Ba3P2O in Pbam was studied in r2SCAN+SOC, where its valence spin splitting equals 0.00 meV, its valence spin splitting coefficient α equals 0.00 eV Å, its conduction spin splitting equals 0.00 meV and its conduction spin splitting coefficient α equals 0.00 eV Å.

Within r2SCAN+rVV10, Ca$_{3}$InP in C2/m, No. 12 is found to have a field gradient Vzz (In) of -8.15 ×10²¹ V/m², a field gradient's asymmetry (In) of 0.82, a quadrupole coupling size (In) of 152 MHz, a highest NQR line (In) of 23.9 MHz, a field gradient Vzz (P) of -1.10 ×10²¹ V/m² and a field gradient's asymmetry (P) of 0.22.

MgPtAl$_{3}$ in Pnma, No. 62 was studied in r2SCAN, where its interband ε2 (0.5 eV) equals 68, its interband ε2 (0.75 eV) equals 73, its interband ε2 (1 eV) equals 69, its interband ε2 (1.25 eV) equals 44, its interband ε2 (1.5 eV) equals 34 and its interband ε2 (2 eV) equals 26.

Within r2SCAN+rVV10, Rb$_{3}$CdBr$_{5}$ in I4/mcm, No. 140 is found to have a nearest neighbours (Cd–Br) of 2.59 Å and a nearest neighbours (Rb–Br) of 3.33 Å.